{"formula": "MoSSe", "sg": "Pnnm", "case": "sheet, 3 layers", "xc": "HSE06+D3", "cleavage energy [J/m^2]": 0.36}